formula	system	functional	remark	result
a-InGaZnO4 (6.9 OH/nm²)	reaction HfCl4 → HfCl3* + Cl* at a full inhibitor layer of butanethiol (bound by BuSH + OH* → C4H9S* + H2O; 5.2 per nm²), surface cell area 1.16 nm², p = 10 Pa	transition-state theory on rev-vdW-DF2//r2SCAN+rVV10	not checked against measurements; a surface atom is drawn up, over an unknown barrier; from a constrained structure, not a true saddle; in the adsorbed product the ligand only bridges to the surface; one patch of a glass that a learned potential made; the product can fall back, so it assumes a further step that takes 1 s; the slab has a lower form; the top may be a constrained point on the way into the layer; with estimated vibrations	log10 of the site-normalized net reaction rate in s⁻¹ at 150 °C, with competing channels neglected -16.1; log10 of the site-normalized net reaction rate in s⁻¹ at 250 °C, with competing channels neglected -15.7; log10 of the site-normalized net reaction rate in s⁻¹ at 350 °C, with competing channels neglected -15.4
amorphous WO3 with 4.1 OH per nm² (a model of tungsten's native oxide)	reaction MoCp2H2 → MoH(C5H5)2* + H* (MoCp2H2 = bis(cyclopentadienyl)dihydridomolybdenum), 1.46 nm² cell, gas at 10 Pa	transition-state theory on HSE06-D3(BJ)//r2SCAN+rVV10	r2SCAN+rVV10 missed its lab check on sticking probabilities; a higher saddle may lie on the way; an unconfirmed saddle; one patch of a glass that a learned potential made; the product can fall back, so it assumes a further step that takes 1 s; with estimated vibrations	log10 of the site-normalized net reaction rate in s⁻¹ at 150 °C, with competing channels neglected -9.7; log10 of the site-normalized net reaction rate in s⁻¹ at 250 °C, with competing channels neglected -9.5; log10 of the site-normalized net reaction rate in s⁻¹ at 350 °C, with competing channels neglected -10.3; log10 of the site-normalized net reaction rate in s⁻¹ at 450 °C, with competing channels neglected -10.8
amorphous SiO2 with 4.1 OH per nm²	reaction O-H* + Ru(PhEt)(Et-chd) → O-Ru(PhEt)(Et-chd·H)* (Ru(PhEt)(Et-chd) = (1-ethyl-1,4-cyclohexadiene)(ethylbenzene)ruthenium) at a full inhibitor layer of bis(dimethylamino)dimethylsilane (bound by SiMe2(NMe2)2 + H* → SiC4H12N* + C2H7N; 2.1 per nm²), 1.45 nm² cell, gas at 10 Pa	transition-state theory on optB88-vdW//r2SCAN+rVV10	not checked against measurements; a structure isn't fully relaxed; from a constrained structure, not a true saddle; includes a rearrangement of the surface; one patch of a glass that a learned potential made; the final products' energy is unknown; the slab has a lower form; with estimated vibrations	log10 of the site-normalized net reaction rate in s⁻¹ at 150 °C, with competing channels neglected -37.4; log10 of the site-normalized net reaction rate in s⁻¹ at 250 °C, with competing channels neglected -30.7; log10 of the site-normalized net reaction rate in s⁻¹ at 350 °C, with competing channels neglected -26.1
bare Mo(110) slab	reaction [C4H7O]* + MoCl5 → Cl* + [C4H7O]MoCl4* at a full inhibitor layer of butanal (bound by butanal → C4H7O* + ½ H2; 5.9 per nm²), surface cell area 1.54 nm², p = 10 Pa	transition-state theory on r2SCAN+rVV10	not checked against measurements; each molecule is taken to wait as the bound ion; no saddle was found; the adsorbed precursor is ionized, so this holds only at about one per cell; the product can fall back, so it assumes a further step that takes 1 s; the products lie above the transition state; with estimated vibrations	log10 of the site-normalized net reaction rate in s⁻¹ at 250 °C, with competing channels neglected -15.8; log10 of the site-normalized net reaction rate in s⁻¹ at 400 °C, with competing channels neglected -13.8; log10 of the site-normalized net reaction rate in s⁻¹ at 550 °C, with competing channels neglected -13.8